r2SCAN gives spinel cadmium aluminate (shear strain of +3% between the [110] and [001] directions) a nearest-neighbor distance averaged over all atoms of 1.959 Å, a shortest Al–neighbor distance in the first coordination shell of 1.925 Å and a longest Al–neighbour distance in the first coordination sphere of 1.955 Å.

r2SCAN gives BaSeI (space group Immm) (using the BaTeI cell parameters) a nearest-neighbor distance averaged over all atoms of 3.143 Å and a mean distance between the Se site and its first-shell neighbors of 2.398 Å.